Compound  Space group  System  Theory  Remark  Theoretical bandgap [eV]  experimental value
HIrSSe  R3m  -  PBE0  -  3.28  -
tetragonal Nb2Pt3  I4/mmm, #139  -  PBEsol+DMFT  -  0.00  -
ScLaCuGa  F-43m  -  MS-B86bl  -  0.00  -
HfPtPdAg  I-4m2  -  r2SCAN+rVV10  -  0.00  -
hexagonal HfPd2Al  P6_3/mmc, #194  -  M06-SX  -  0.00  HfPd2Al (L2_1, Fm-3m): band gap = 0 eV (a metal, no gap)
tetragonal MgCd3Zr4Zn4  I4mm, #107  -  HSEsol  -  0.00  -
tetragonal ZnBiO2I  I4mm, #107  -  HSE06  -  2.40  -
orthorhombic CoGe2  Cmce, #64  +0.75% (001) biaxial strain  OFR2  -  0.00  unstrained CoGe2 (phase not stated): band gap = 0 eV (metallic, no gap)
cubic MgZrIrIn  F-43m, #216  -  HSEsol  -  1.10  -
inverse spinel MgGa2O4  Imma, #74  -  LDA  -  2.63  -
tetragonal Zn4As2IBr  I-4, #82  +0.8% (100) biaxial strain  HSE06  -  2.14  -
trigonal Sn3S2Se4  P-3m1, #164  -  rVV10  -  0.40  -
tetragonal Cu2InBSe4  I-4, #82  -  HSEsol  -  1.80  -
monoclinic In2Ga2SeS2Te  Cm, #8  -  rVV10  -  0.25  -
Mo5Pt  Cmmm  -  HISS  -  0.00  -
orthorhombic LiSb3O4Cl2  Amm2, #38  +2% (100) biaxial strain  HSE06  -  2.92  -
orthorhombic Sn2F3I  Cmcm, #63  -  DD-PBE0  -  3.75  -
monoclinic HfSn2S4Se2  Cm, #8  -1.2% (001) biaxial strain  PBEsol0  -  1.72  -
CdI2-type SnSe2  -  under uniaxial strain of +3% in the [11-20] direction  revM11  -  5.04  unstrained SnSe2 (P-3m1): band gap = 1.02 eV
rhombohedral Zr2Ru3Si  R-3m, #166  -  LDA  -  0.00  -
Cu2InGaO4  P2/m  -  PBEsol  -  0.55  -
hexagonal W3Se2Te4  P-6m2, #187  under uniaxial strain of -2.4% in the [0001] direction  MS2  -  0.42  -
hexagonal Mo3Rh2Pt  P-6m2, #187  -  HSE06  -  0.00  -
rhombohedral Ca2AuO2Br  R-3m, #166  -4.5% (0001) biaxial strain  HSE06  -  3.88  -
trigonal SrSn2Te3  P-3m1, #164  constrained to the CaSn2Te3 lattice  PBEsol  -  0.46  -
CuAu-ordered GaAlAs2  P-4m2  at 8 GPa  HSE06  -  1.96  -
tetragonal LaNiBi2  P4/nmm, #129  constrained to the LaPdBi2 lattice  rev-vdW-DF2  -  0.00  -
antifluorite Mg2C  -  -  B3LYP  -  2.12  -
MgAlGaO4  Imma  -  B1WC  -  5.63  -
hexagonal YSH  P6_3/mmc, #194  -  SCAN+rVV10  -  2.50  -
tetragonal ZrV2N  P4/nmm, #129  -  WC  -  0.00  -
Na2InGaSe4  I-4  at 0.5 GPa  WC  doubtful: it relaxed to a cell whose proportions differ from the given one's by over 8%  1.51  -